Task: estimate the r2SCAN+rVV10 result for the etch step *CuF + *F → CuF2(g) (the Cu is an adatom, and takes F from the terrace) on Cu(111) with 4.6 F per nm² on its terrace (0.88 nm² cell).
Answer: change in activation energy on including zero-point energy, with the barrier taken from the path's initial configuration -0.02 eV

Task: estimate the r2SCAN+rVV10 result for the reaction BH3(g) → BH2* + H* (dissociative adsorption; BH2 goes to the Si rest atom and H to the Si adatom) at an adatom and the nearest rest atom (bare Si and bare Si) on clean Si(111)-2×2 with adatoms (1.54 nm² cell).
Answer: ZPE contribution to the surface reaction barrier E_a, referenced to the adsorbed reactant -0.04 eV, zero-point energy correction to the transition-state energy relative to the separated reactants 0.02 eV, zero-point vibrational contribution to ΔE_ads in the pre-reaction state 0.07 eV and ZPE correction to the reaction energy, separated reactants → product 0.07 eV

Task: estimate the r2SCAN+rVV10 result for the etch step (*O)2SiF2 + MeOH(g) → (*O)SiF2(OCH3) + *OH (MeOH breaking the Si-O back bond; once the site has reacted with 1 HF) on α-cristobalite SiO2(101) surface with 4.9 single silanols/nm² (1.63 nm² cell).
Answer: zero-point contribution to the activation barrier measured from the adsorbed reactant -0.10 eV, ZPE correction to the transition-state energy relative to the separated reactants -0.04 eV, vibrational zero-point correction to ΔE_ads of the unreacted molecule 0.06 eV and zero-point energy correction to the reaction energy relative to the separated reactants 0.04 eV

Q: What does r2SCAN+rVV10 give for the reaction SiCl2(g) + Cl* → SiCl3* (insertion in a surface bond) at a surface Ge atom on Cl/Ge(001)-(2×1) (2.56 nm² cell)?
A: The ZPE contribution to the surface reaction barrier E_a, referenced to the adsorbed reactant is 0.00 eV, the zero-point energy correction to the transition-state energy relative to the separated reactants is 0.02 eV, the zero-point vibrational contribution to ΔE_ads in the pre-reaction state is 0.01 eV and the ZPE correction to the reaction energy, separated reactants → product is 0.07 eV.

Task: estimate the r2SCAN+rVV10 result for the reaction In(CH3)3(g) + H* → In(CH3)2* + CH4(g) (exchange with a surface group; the molecule's C atom bonds to the surface group's H atom, and the rest of the molecule stays on the surface) at a surface P atom on H-covered InP(001)-2×2 (one H on each dimer, 1.39 nm² cell).
Answer: ZPE contribution to the surface reaction barrier E_a, referenced to the adsorbed reactant -0.05 eV, zero-point energy correction to the transition-state energy relative to the separated reactants -0.03 eV, zero-point vibrational contribution to ΔE_ads in the pre-reaction state 0.02 eV and ZPE correction to the reaction energy, separated reactants → separated products 0.08 eV

Task: estimate the r2SCAN+rVV10 result for the reaction Ti(NMe2)4 → Ti(NMe2)3* + NMe2* (dissociative adsorption) on clean (110) surface of W (1.13 nm² cell).
Answer: ZPE contribution to the surface reaction barrier E_a, referenced to the adsorbed reactant -0.01 eV, zero-point energy correction to the transition-state energy relative to the separated reactants -0.03 eV, zero-point vibrational contribution to ΔE_ads in the pre-reaction state -0.02 eV and ZPE correction to the reaction energy, separated reactants → product -0.01 eV

Q: What does r2SCAN+rVV10 give for the reaction O-H* + O-Sn(NMe2)3* → (O)2Sn(NMe2)2* + HNMe2 (later ligand exchange; following O-H* + Sn(NMe2)4 → O-Sn(NMe2)3* + HNMe2; the grafted Sn is bonded to two O of the surface) on amorphous InGaZnO4 with 6.9 OH per nm² (1.16 nm² cell) (remark: one patch of a glass that a learned potential made)?
A: The ZPVE correction to the activation barrier is -0.04 eV.

Task: estimate the r2SCAN+rVV10 result for the etch step CCl4(g) → CCl2 (on 2 Ni) + 2 Cl (each on 1 Si), where the CCl2 is held only through its Cl, with no bond from its C to the surface (CCl4 breaking its C-Cl bond) on bare NiSi(010) slab (Miller indices referred to the Pnma cell with b shortest) (1.13 nm² cell) (remark: the surface is metastable, as it has a lower form).
Answer: zero-point energy contribution to the activation energy from the adsorbed state -0.02 eV, zero-point energy correction to the transition-state energy, relative to the separated reactants -0.01 eV and change in zero-point energy on adsorption, before reaction 0.01 eV

Task: estimate the r2SCAN+rVV10 result for the reaction CH3* → CH2* + H* (decomposition of an adsorbed fragment; the group's H moves to a surface C atom that is two bonds from its site) at two neighbouring atoms of a step's edge (C-CH3 and bare C) on stepped 4H-SiC(0001) surface with bilayer steps, H-terminated except at the reaction site (2.62 nm² cell).
Answer: ZPVE correction to the activation barrier -0.16 eV and ZPE(final state) − ZPE(initial state) -0.07 eV

Task: estimate the r2SCAN+rVV10 result for the etch step (*N)3SiF + H2O(g) → (*N)2SiF(OH) + *NH (H2O breaking the Si-N back bond) on amorphous Si3N4 substrate covered with NH2 at 4.3 per nm² and NH at 4.3 per nm² (at the Si that starts bonded to F at 1.61, N at 1.74, N at 1.74 and N at 1.75 Å, whose 1.74 Å bond breaks, 1.16 nm² cell) (remark: one patch of a glass that a learned potential made; one site of one small amorphous model; the surface is metastable, as it has a lower form).
Answer: zero-point contribution to the activation barrier measured from the adsorbed reactant -0.07 eV, ZPE correction to the transition-state energy relative to the separated reactants 0.01 eV and vibrational zero-point correction to ΔE_ads of the unreacted molecule 0.08 eV

Task: estimate the r2SCAN+rVV10 result for the reaction C2H5* + H* → C2H6(g) (recombinative desorption) at two bonded surface atoms (Ga-C2H5 and N-H) on otherwise clean GaN(10-10) (1.32 nm² cell).
Answer: ZPVE correction to the activation barrier -0.15 eV and zero-point vibrational energy (ZPVE) correction to the reaction energy for forming the separated products -0.06 eV

Task: estimate the r2SCAN+rVV10 result for the reaction Si2H6(g) → SiH3* + SiH3* (dissociative adsorption) at the two atoms of one dimer (bare Si and bare Si) on H-passivated Si(001)-2×1, except at the reaction site, with a single Sn atom in the closest non-bonded top-layer site of the same type (2.36 nm² cell).
Answer: ZPE contribution to the surface reaction barrier E_a, referenced to the adsorbed reactant -0.07 eV, zero-point energy correction to the transition-state energy relative to the separated reactants -0.04 eV, zero-point vibrational contribution to ΔE_ads in the pre-reaction state 0.03 eV and ZPE correction to the reaction energy, separated reactants → product 0.04 eV

Task: estimate the r2SCAN+rVV10 result for the reaction H* + H* → H2(g) (recombinative desorption) at neighbouring atoms of two dimers in one row (Ge-H and Ge-H) on H-covered Ge0.875Sn0.125(001)-2×1, strained to the lattice of Ge (−1.9%) (2.56 nm² cell) (remark: one random arrangement of the alloy).
Answer: ZPVE correction to the activation barrier -0.05 eV and zero-point vibrational energy (ZPVE) correction to the reaction energy for forming the separated products -0.14 eV

Q: What does r2SCAN+rVV10 give for the reaction SiH4(g) → SiH3* + H* (dissociative adsorption) at the two atoms of one dimer (bare Si and bare Si) on adsorbate-free Si0.25Ge0.75(001)-(2×1) with its in-plane lattice constrained to that of Si (−3.0%) (2.36 nm² cell) (remark: one random arrangement of the alloy)?
A: The ZPE contribution to the surface reaction barrier E_a, referenced to the adsorbed reactant is -0.02 eV, the zero-point energy correction to the transition-state energy relative to the separated reactants is 0.02 eV, the zero-point vibrational contribution to ΔE_ads in the pre-reaction state is 0.03 eV and the ZPE correction to the reaction energy, separated reactants → product is 0.06 eV.

Q: What does r2SCAN+rVV10 give for the etch step HBr(g) → Br (on 1 Mo) + H (on 2 Mo) (HBr splitting its H-Br bond, starting over Mo and S) on monolayer MoS2, with one top S in 16 missing (1.40 nm² cell)?
A: The zero-point energy contribution to the activation energy from the adsorbed state is -0.10 eV, the zero-point energy correction to the transition-state energy, relative to the separated reactants is -0.07 eV, the change in zero-point energy on adsorption, before reaction is 0.02 eV and the ZPE correction to the reaction energy (separated reactants → product) is 0.06 eV.

Task: estimate the r2SCAN+rVV10 result for the etch step CH3Cl(g) → CH3 (on 1 O) + Cl (on 1 Hf) (CH3Cl breaking its C-Cl bond) on uncovered monoclinic HfO2 (-111) (1.31 nm² cell).
Answer: zero-point energy contribution to the activation energy from the adsorbed state -0.02 eV, zero-point energy correction to the transition-state energy, relative to the separated reactants 0.03 eV, change in zero-point energy on adsorption, before reaction 0.05 eV and ZPE correction to the reaction energy (separated reactants → product) 0.07 eV